When In2AuAlSb2P2 (P1) is calculated with PET-OMat-S (machine-learned potential), the arithmetic mean of the Voigt and Reuss shear moduli is 20.67 GPa, the Hill Young's modulus E_H is 54.53 GPa, the Poisson's ratio from the Hill-averaged bulk and shear moduli is 0.319, the polycrystalline P-wave velocity is 3.652 km s⁻¹, the transverse wave speed c_T in a polycrystalline solid is 1.882 km s⁻¹ and the θ_D from elastic constants is 209.1 K.
When tetragonal La-Rh-Pd compound La2RhPd (P4/mmm, no. 123) is calculated with DFT-PBEsol, the mean atomic volume is 22.8 A^3/atom.